{"formula": "SiH₄ adsorbed on amorphous SiO₂ with 2.1 OSiMe3 and 2.1 OH per nm²", "case": "intact molecule, surface coverage 0.69 nm^-2", "xc": "RPBE-D3//r2SCAN+rVV10", "remark": "not checked against measurements; distant slab atoms move, so it may depend on the cell's size; one small patch, and a learned potential made the glass; the surface is metastable, as it has a lower form", "adsorption energy E_ads (negative = exothermic) [eV]": -0.25}
{"formula": "CH₃F adsorbed on the clean W(110) surface", "case": "intact molecule, surface coverage 0.88 nm^-2", "xc": "r2SCAN+rVV10", "remark": "this method missed its lab check", "adsorption energy E_ads (negative = exothermic) [eV]": -0.47}
{"formula": "Cl₂ on 4H-SiC(0001) terminated by one H atom per surface Si atom", "case": "intact molecule, surface coverage 1.02 nm^-2", "xc": "rev-vdW-DF2//r2SCAN+rVV10", "remark": "not checked against measurements", "adsorption energy E_ads (negative = exothermic) [eV]": -0.18}
{"formula": "CO adsorbed on Mo/Si-terminated tetragonal MoSi2(110)", "xc": "rev-vdW-DF2", "remark": "this method missed its lab check", "E_ads (negative if bound) [eV]": -2.03, "E_f [CH₄(g)/H₂O(g)/H₂(g) reference] [eV]": 0.72}
{"formula": "CH₄_ads on ruthenium (101̄1)", "xc": "r2SCAN+rVV10//rev-vdW-DF2", "remark": "the same calculation in rev-vdW-DF2 missed its lab check", "E_ads (negative if bound) [eV]": -0.27}
{"formula": "SiH3(NEt2) adsorbed on fluorinated monoclinic HfO2(-111), with 18.3 F per nm²", "case": "intact molecule, surface coverage 0.76 nm^-2", "xc": "HSE06-D3//r2SCAN+rVV10", "remark": "not checked against measurements; the surface is metastable, as it has a lower form; a bond of the surface opens", "adsorption energy E_ads (negative = exothermic) [eV]": -0.99}
{"formula": "aniline adsorbed on fluorinated α-Al2O3(0001), with 15.3 bridging F per nm²", "case": "coverage 0.73 per nm², intact", "xc": "RPBE-D3//r2SCAN+rVV10", "remark": "not checked against measurements", "adsorption energy E_ads (negative = exothermic) [eV]": -0.44}
{"formula": "Mo(CO)₆ on a-Si₃N₄ with 4.3 NH₂ and 4.3 NH per nm²", "case": "intact molecule, surface coverage 0.86 nm^-2", "xc": "r2SCAN+rVV10", "remark": "not checked against measurements; one small patch, and a learned potential made the glass; the surface is metastable, as it has a lower form; at best metastable, as a reacted form is lower in r2SCAN+rVV10", "adsorption energy E_ads (negative = exothermic) [eV]": -0.55}
{"formula": "C₂H₄ on the 2×1 Si(100) surface, each dimer half OH- and half H-terminated, with the OH ends all on one side of the row", "case": "intact molecule, surface coverage 0.85 nm^-2", "xc": "r2SCAN+rVV10", "remark": "not checked against measurements; at best metastable, as a reacted form is lower in r2SCAN+rVV10", "adsorption energy E_ads (negative = exothermic) [eV]": -0.31}
{"formula": "C₂H₄ on nitrogen-covered, Al-terminated θ-CuAl₂(001) (N coverage 10.9 nm⁻²)", "case": "cell cross-section 1.46 nm^2", "xc": "optB88-vdW//rev-vdW-DF2", "remark": "the same calculation in rev-vdW-DF2 missed its lab check on clean surfaces; the surface itself rearranges; may include a further rebuilding of the surface", "E_ads (negative if bound) [eV]": -0.59, "ΔΔE_ads vs. clean surface (positive = weaker binding) [eV]": 0.65}
{"formula": "Ir(EtCp)(CO)2 adsorbed on Ir(111)", "xc": "optB88-vdW//rev-vdW-DF2", "remark": "the same calculation in rev-vdW-DF2 missed its lab check", "E_ads (negative if bound) [eV]": -3.58, "formation energy ΔE_f with respect to solid iridium and gaseous CH₄, H₂O and H₂ [eV]": 7.62}
{"formula": "MeSH adsorbed on bare Ge(100), with buckled dimers (p(2×2))", "case": "coverage 0.78 per nm², intact", "xc": "rev-vdW-DF2//r2SCAN+rVV10", "remark": "the same calculation in r2SCAN+rVV10 missed its lab check", "adsorption energy E_ads (negative = exothermic) [eV]": -0.90}
{"formula": "SiH₂Cl₂/CoSi₂(111) (Si-terminated)", "xc": "optB88-vdW//rev-vdW-DF2", "remark": "the same calculation in rev-vdW-DF2 missed its lab check", "E_ads (negative if bound) [eV]": -0.44, "E_f [HCl(g)/SiH₄(g)/H₂(g) reference] [eV]": -2.09}
{"formula": "SiCl4 adsorbed on GaN(0001), with NH2 on three in four of the top Ga atoms and NH3 on the rest", "case": "coverage 0.95 per nm², intact", "xc": "RPBE-D3//r2SCAN+rVV10", "remark": "not checked against measurements; the slab has an unscreened polarization field; at best metastable, as a reacted form is lower in r2SCAN+rVV10", "adsorption energy E_ads (negative = exothermic) [eV]": -0.37}
{"formula": "Mo(NtBu)2(NMe2)2 adsorbed on bare TiN(100)", "case": "coverage 0.56 per nm², intact", "xc": "rev-vdW-DF2", "remark": "the same calculation in r2SCAN+rVV10 missed its lab check", "adsorption energy E_ads (negative = exothermic) [eV]": -3.52}
{"formula": "trimethyl(pyrrolidino)silane adsorbed on bare β-Mo2N(001)", "case": "intact molecule, surface coverage 0.69 nm^-2", "xc": "r2SCAN+rVV10", "remark": "this method missed its lab check; the surface is metastable, as it has a lower form", "adsorption energy E_ads (negative = exothermic) [eV]": -1.64}
{"formula": "SiH₄ on the rutile SnO₂ (110) surface, bare", "case": "intact molecule, surface coverage 0.78 nm^-2", "xc": "r2SCAN+rVV10", "remark": "not checked against measurements; depends on the slab's thickness; at best metastable, as a reacted form is lower in r2SCAN+rVV10", "adsorption energy E_ads (negative = exothermic) [eV]": -0.63}
{"formula": "C2H4 adsorbed on fluorinated wurtzite ZnO(10-10), with 11.9 F per nm²", "case": "coverage 0.75 per nm², intact", "xc": "rev-vdW-DF2//r2SCAN+rVV10", "remark": "not checked against measurements; the surface is metastable, as it has a lower form; a bond of the surface opens", "adsorption energy E_ads (negative = exothermic) [eV]": -0.62}
{"formula": "N2H4 on Mo(321)", "xc": "r2SCAN+rVV10//rev-vdW-DF2", "remark": "the same calculation in rev-vdW-DF2 missed its lab check", "E_ads (negative if bound) [eV]": -2.05, "formation energy with NH₃(g) and H₂(g) as reference states [eV]": 0.00}
{"formula": "surface-bound cyclo-CH(SiH₃)CHCHCHCH on Si-terminated, (210)-oriented TiSi (unit cell with b < c < a)", "xc": "rev-vdW-DF2", "remark": "this method missed its lab check", "E_ads (negative if bound) [eV]": -1.71, "E_f [SiH₄(g)/CH₄(g)/H₂(g) reference] [eV]": 4.28}
{"formula": "CH₂NCCH on Al/Co-terminated CoAl(110)", "xc": "rev-vdW-DF2", "remark": "this method missed its lab check", "E_ads (negative if bound) [eV]": -3.40, "E_f [CH₄(g)/NH₃(g)/H₂(g) reference] [eV]": 3.84}